GLLB-SC gives ordered Ge1.5Si1.5N4 (space group P31c) (ε_biax = +3% in the (0001) plane) (remark: doubtful) a hole effective mass mh* harmonically averaged over directions of 1.327 m_0.
rev-vdW-DF2 predicts that GeBi2Te4 (space group R-3m) has a hole effective mass mh* harmonically averaged over directions of 0.091 m_0.
rSCAN predicts that Pb2HfSnO6 (space group P4mm) has a hole effective mass mh* harmonically averaged over directions of 0.691 m_0.
DFT (PBEsol) gives Cs2HgTe2 (space group Pbam) (on the lattice of Cs2HgSe2) (remark: doubtful) a hole effective mass mh* harmonically averaged over directions of 1.258 m_0.
PBEsol+D3 gives KS (space group P-62m) a hole effective mass mh* harmonically averaged over directions of 1.880 m_0.
DFT (PBEsol) predicts that NaH6TeO6F (space group R3) (remark: doubtful) has a hole effective mass mh* harmonically averaged over directions of 6.267 m_0.
DFT-LDA predicts that InSbSe2Te (space group R3m) (remark: doubtful: the gap is so narrow that the bands may be inverted) has a hole effective mass mh* harmonically averaged over directions of 0.262 m_0.
DFT (PBE) gives Sr2ZrGeO6 (space group Fm-3m) (remark: doubtful) a hole effective mass mh* harmonically averaged over directions of 1.232 m_0.
DFT (PBEsol) gives ScCu2InO4 (space group P-3m1) (remark: doubtful) a hole effective mass mh* harmonically averaged over directions of 1.142 m_0.
RPBE gives Hf2N2S (space group P63/mmc) (ε_biax = -1.5% in the (0001) plane) a hole effective mass mh* harmonically averaged over directions of 0.437 m_0.
SCAN predicts that ScInGaN3 (space group P3m1) (remark: doubtful) has a hole effective mass mh* harmonically averaged over directions of 0.675 m_0.
r2SCAN meta-GGA predicts that ScIn2AlO6 (space group R3) has a hole effective mass mh* harmonically averaged over directions of 1.577 m_0.
DFT (PBE) predicts that HfSiC2 (space group Cm) has a hole effective mass mh* harmonically averaged over directions of 1.141 m_0.
r2SCAN meta-GGA predicts that Mg2InAlO5 (space group P63/mmc) (remark: doubtful) has a hole effective mass mh* harmonically averaged over directions of 2.310 m_0.
DFT (PBE) predicts that Mg2WGeO6 (space group R3) (remark: doubtful) has a hole effective mass mh* harmonically averaged over directions of 1.584 m_0.
GFN1-xTB (tight binding) gives SnC7 (space group P-43m) (on the lattice of GeC7) a hole effective mass mh* harmonically averaged over directions of 0.572 m_0.
DFT (PBE) gives Ba2InTaO6 (space group P4/mmm) (remark: doubtful) a hole effective mass mh* harmonically averaged over directions of 0.638 m_0.
DFT (PBE) predicts that ordered AlP0.5As0.5 (space group R3m) has a hole effective mass mh* harmonically averaged over directions of 0.275 m_0.
PBE+D3(BJ) predicts that Sb2O2BrI (space group P4mm) (remark: doubtful) has a hole effective mass mh* harmonically averaged over directions of 0.575 m_0.
r2SCAN meta-GGA gives zincblende AlP (space group F-43m) a hole effective mass mh* harmonically averaged over directions of 0.365 m_0.
r2SCAN+D4 predicts that LaAlO3 (space group Imma) (ε_biax = +1.2% in the (001) plane) (remark: doubtful) has a hole effective mass mh* harmonically averaged over directions of 1.689 m_0.
r2SCAN meta-GGA predicts that ordered Si0.625Ge0.375 (space group P-43m) (under 2 GPa) has a hole effective mass mh* harmonically averaged over directions of 0.181 m_0.
DFT (PBE) predicts that TaNbO5 (space group P21/m) (uniaxially strained by +2.4% along [010], zero transverse strain) (remark: doubtful) has a hole effective mass mh* harmonically averaged over directions of 2.311 m_0.
DFT (PBEsol) gives In2GeSiO7 (space group Cm) a hole effective mass mh* harmonically averaged over directions of 1.917 m_0.